First-principles data

Within r²SCAN+rVV10 on rescaled rev-vdW-DF2 geometries, subsurface interstitial H under the Cu(111) surface (the most weakly bound atom of an adsorbed layer of 9.9 H atoms/nm² (5 per cell), with the others left on the surface, most stable site 2.15 to 4.3 Å deep) (remark: the same calculation in rev-vdW-DF2 missed its lab check on pure metals) is found to have an energy referenced to hydrogen adsorbed on the surface of 0.70 eV. subsurface interstitial H under the Ru(0001) surface (the most weakly bound atom of an adsorbed layer of 10.5 H atoms/nm² (6 per cell), with the others left on the surface, most stable site 2.15 to 4.3 Å deep) was studied in RPBE on rescaled rev-vdW-DF2 geometries (remark: the same calculation in rev-vdW-DF2 missed its lab check on pure metals; reference state: metastable, as a structure with another adatom moved lies lower), where its energy referenced to hydrogen adsorbed on the surface equals 0.85 eV. subsurface interstitial H under the stepped Mo(321) surface (the most weakly bound atom of an adsorbed layer of 14.4 H atoms/nm² (8 per cell), with the others left on the surface, most stable site up to 2.15 Å deep) was studied in RPBE on rescaled rev-vdW-DF2 geometries (remark: the same calculation in rev-vdW-DF2 missed its lab check on pure metals), where its energy referenced to hydrogen adsorbed on the surface equals 0.80 eV. subsurface interstitial H under the Ru/Si-terminated CsCl-type RuSi(110) surface (H coverage 9.6 atoms/nm² (7 per cell), most weakly bound atom at its most stable subsurface site within 2.15 Å of the surface, the rest staying adsorbed) was studied in RPBE on rescaled rev-vdW-DF2 geometries (remark: the same calculation in rev-vdW-DF2 missed its lab check on pure metals), where its energy referenced to hydrogen adsorbed on the surface equals 1.21 eV. subsurface interstitial H under the Ir(111) surface (the most weakly bound atom of an adsorbed layer of 15.5 H atoms/nm² (9 per cell), with the others left on the surface, most stable site up to 2.15 Å deep) was studied in RPBE on rescaled rev-vdW-DF2 geometries (remark: the same calculation in rev-vdW-DF2 missed its lab check on pure metals), where its energy referenced to hydrogen adsorbed on the surface equals 0.99 eV. atomic hydrogen incorporated interstitially just below the Si-terminated (011) facet of IrSi (axes b < a < c, the most weakly bound atom of an adsorbed layer of 10.2 H atoms/nm² (8 per cell), with the others left on the surface, most stable site 2.15 to 4.3 Å deep) was studied in RPBE on rescaled rev-vdW-DF2 geometries (remark: the same calculation in rev-vdW-DF2 missed its lab check on pure metals; a whole plane shifted sideways, so it may depend on the slab's size), where its energy referenced to hydrogen adsorbed on the surface equals 1.35 eV. Within RPBE on rescaled rev-vdW-DF2 geometries, interstitial hydrogen just below the Al/Ni-terminated (110) surface of NiAl (weakest-bound of 7 H_ads per cell (10.0 nm⁻²) taken to its lowest-energy site with depth between 2.15 and 4.3 Å, the rest remaining H_ads) (remark: the same calculation in rev-vdW-DF2 missed its lab check on pure metals) is found to have an energy referenced to hydrogen adsorbed on the surface of 0.64 eV. Within rev-vdW-DF2, interstitial hydrogen just below the Al/Rh-terminated (110) surface of RhAl (H coverage 10.6 atoms/nm² (8 per cell), most weakly bound atom at its most stable subsurface site within 2.15 Å of the surface, the rest staying adsorbed) (remark: this method missed its lab check on pure metals) is found to have an energy referenced to hydrogen adsorbed on the surface of 1.06 eV. Within BEEF-vdW on rescaled rev-vdW-DF2 geometries, subsurface interstitial H under the Ni-terminated δ-Ni2Si(100) surface (axes b < a < c, 1.9 H atoms/nm², most stable site up to 2.15 Å deep) (remark: the same calculation in rev-vdW-DF2 missed its lab check on pure metals) is found to have an energy referenced to hydrogen adsorbed on the surface of 0.92 eV. atomic hydrogen incorporated interstitially in tetragonal WSi2 just below its Si-terminated (112) facet (H coverage 9.7 atoms/nm² (8 per cell), most weakly bound atom at its most stable subsurface site within 2.15 Å of the surface, the rest staying adsorbed) was studied in r²SCAN+rVV10 on rescaled rev-vdW-DF2 geometries (remark: the same calculation in rev-vdW-DF2 missed its lab check on pure metals), where its energy referenced to hydrogen adsorbed on the surface equals 1.28 eV. Within BEEF-vdW on rescaled rev-vdW-DF2 geometries, subsurface interstitial H under the Ni/Si-terminated NiSi(111) surface (axes b < a < c, the most weakly bound atom of an adsorbed layer of 10.4 H atoms/nm² (8 per cell), with the others left on the surface, most stable site 2.15 to 4.3 Å deep) (remark: the same calculation in rev-vdW-DF2 missed its lab check on pure metals; reference state: metastable, as a structure with two adatoms bonded lies lower) is found to have an energy referenced to hydrogen adsorbed on the surface of 0.99 eV. Within RPBE on rescaled rev-vdW-DF2 geometries, interstitial hydrogen just below the Al/Sc-terminated (111) surface of Al3Sc (weakest-bound of 9 H_ads per cell (10.3 nm⁻²) taken to its lowest-energy site with depth between 2.15 and 4.3 Å, the rest remaining H_ads) (remark: the same calculation in rev-vdW-DF2 missed its lab check on pure metals) is found to have an energy referenced to hydrogen adsorbed on the surface of 0.69 eV.